Computed values

## Hf5MnZn4 (space group P4/mmm)
DFT-r2SCAN results
zz component of the Mn electric-field-gradient tensor in its principal axis system: 1.18 ×10²¹ V/m²
EFG asymmetry parameter η at the Mn site: 0.00
magnitude of the Mn quadrupole coupling constant: 9.44 MHz
highest Mn NQR frequency: 2.83 MHz

## Sr4GeAs4 (space group P42/nmc)
r2SCAN+rVV10 results
band-gap shift per unit pressure: -28.9 meV/GPa
calculated V(dE_g/dV): 1.35 eV
calculated volume deformation potential of the minimum direct band gap: 1.35 eV
bulk modulus under hydrostatic loading: 46.5 GPa

## Zr3Ir2PdZn3 (space group P-62m)
DFT-r2SCAN results
mean atoms-in-molecules (AIM) charge on Zr: 1.68 e
mean atoms-in-molecules (AIM) charge on Ir: -1.93 e
mean atoms-in-molecules (AIM) charge on Pd: -1.09 e
mean atoms-in-molecules (AIM) charge on Zn: -0.04 e

## Tl5Se2Cl (space group P4/ncc)
r2SCAN+rVV10 results
zz component of the Se electric-field-gradient tensor in its principal axis system: -4.50 ×10²¹ V/m²
EFG asymmetry parameter η at the Se site: 0.58
zz component of the Cl electric-field-gradient tensor in its principal axis system: -0.24 ×10²¹ V/m²
EFG asymmetry parameter η at the Cl site: 0.00
magnitude of the Cl quadrupole coupling constant: 0.480 MHz
highest Cl NQR frequency: 0.240 MHz

## Rb3LaBi2S6 (space group C2/m)
r2SCAN+rVV10 results
minimum Bi–S interatomic distance: 2.85 Å
minimum La–S interatomic distance: 2.90 Å
minimum Rb–S interatomic distance: 3.29 Å

## Sr6AsN2Cl3 (space group C2/m)
r2SCAN+rVV10 results
electron effective mass along a direction 17° from [001]: 0.55 mₑ
me* at 17° from the (100) plane normal: 0.59 mₑ
electron effective mass me* along the b direction: 0.66 mₑ

## FrK2As (space group Fm-3m)
r2SCAN+rVV10 results
minimum Fr–K interatomic distance: 3.59 Å
minimum K–As interatomic distance: 3.59 Å

## TiNiBi (space group Pmma)
r2SCAN+rVV10 results
wavelength of the dip in R(λ): 560 nm
reflectance at the dip: 51 %

## BaFe2O(BO3)2 (space group R32)
r2SCAN+U shifted to the HSE06 gap results
no(589 nm): 1.69
nc(589 nm): 1.76

## Y2IrPt3Ge4 (space group P-4m2)
DFT-r2SCAN results
4s orbital population per Ge atom (occupied states): 1.4
normalized first moment of the occupied Ge 4s projected density of states about EF: -9.54 eV
4p orbital population per Ge atom (occupied states): 2.9
normalized first moment of the occupied Ge 4p projected density of states about EF: -4.30 eV

## Gd2Mn2O7 (space group Fd-3m)
r2SCAN+U shifted to the HSE06 gap results
RI (long-wavelength limit): 2.48
high-frequency dielectric constant ε∞: 6.14
real refractive index (589 nm): 2.69
direct absorption edge (α = 1 μm⁻¹): 2.70 eV
calculated optical absorption onset relative to Eg: 0.29 eV
direct absorption edge (α = 10 μm⁻¹): 2.99 eV

## DyRh3Si2 (space group P6/mmm)
DFT-r2SCAN results
interband ε2 at 0.5 eV: 35
interband ε2 at 0.75 eV: 35
interband ε2 at 1 eV: 39
interband ε2 at 1.25 eV: 22
interband ε2 at 1.5 eV: 18
interband ε2 at 2 eV: 17

## Pr6Fe13Au (space group I4/mcm)
DFT-r2SCAN results
Pr 5d PDOS at EF (states/eV/Pr atom): 1.03
Fe 3d PDOS at EF (states/eV/Fe atom): 0.55
Au 5d PDOS at EF (states/eV/Au atom): 0.076

## HfFeCoB2 (space group I-4m2)
DFT-r2SCAN results
bulk modulus B: 217 GPa

## Ti7Br16 (space group P2_1/c)
r2SCAN+U+rVV10 results
mean atoms-in-molecules (AIM) charge on Ti: 1.56 e
mean atoms-in-molecules (AIM) charge on Br: -0.68 e

## ordered FeGe0.5Si0.5 (space group P4/mmm)
DFT-HSE06 results
calculated bandgap: 0.00 eV

## Nb4Sn3 (space group I4/mmm)
DFT-r2SCAN results
remark: metallic, and in good metals electrons carry most of the heat
K/G: 2.02
compressional wave velocity: 5.25 km/s
transverse acoustic velocity: 2.87 km/s
vm: 3.20 km/s
TD: 353 K
κ_min: 0.84 W/(m K)

## Y2PdAu3Ga4 (space group P-4m2)
DFT-r2SCAN results
N(EF) including spin-orbit coupling: 0.45 per eV per atom

## Na4InPu3S8 (space group R-3m)
DFT-HSE06 results
calculated bandgap: 1.10 eV

## LaYPtAu (space group Amm2)
DFT-r2SCAN results
5d orbital population per Pt atom (occupied states): 9.0
normalized first moment of the occupied Pt 5d projected density of states about EF: -3.24 eV
5d orbital population per Au atom (occupied states): 9.5
normalized first moment of the occupied Au 5d projected density of states about EF: -5.36 eV

## PbIBr2 (space group C2/m)
r2SCAN+rVV10 shifted to the HSE06 gap results
b-axis refractive index at 589 nm: 2.09
n(589 nm) at 47° from c: 2.12
refractive index at 589 nm for light polarized at 19° to a: 2.80

## C8H10N4O2 (space group P21/c)
r2SCAN+rVV10 results
me*: 2.00 mₑ

## LaAg3Al2 (space group P6/mmm)
DFT-r2SCAN results
interband ε2 at 0.5 eV: 96
interband ε2 at 0.75 eV: 34
interband ε2 at 1 eV: 26
interband ε2 at 1.25 eV: 18
interband ε2 at 1.5 eV: 18
interband ε2 at 2 eV: 17

## C15H13ClN2O2S (space group P-1)
r2SCAN+rVV10 results
minimum C–Cl interatomic distance: 1.73 Å